Calculated properties

Formula & Space group & System & Method & Debye temperature derived from elastic moduli [K] & observed \\
\hline
Al3PAsSb & Imm2 & - & PET-OMAD-S (machine-learned potential) & 348.9 & - \\
CaNSbSr₂ & No. 123 & - & PBEsol & 344.7 & - \\
K3LiF4 & Pm-3m & - & PBEsol & 372.0 & - \\
AlIn₃P₄ & No. 156 & - & PBEsol & 325.0 & - \\
TiTaW2 & P4/mmm & - & PBEsol & 276.1 & - \\
BGaP₂ & No. 156 & -2% biaxial strain in the (0001) plane & PBEsol & 604.7 & - \\
Pt & No. 225 & - & LDA & 248.8 & Debye temperature 230 K (fcc) \\
CdO₄Sr₃ & No. 221 & - & PBEsol & 423.0 & - \\
YGaN2 & P-4m2 & - & PBEsol & 340.6 & - \\
Ge₂PtW & No. 225 & - & r2SCAN & 297.3 & - \\
C₂SiTi & No. 115 & - & PBEsol & 592.7 & - \\
HfN₂Ti & No. 160 & - & PBEsol & 463.4 & - \\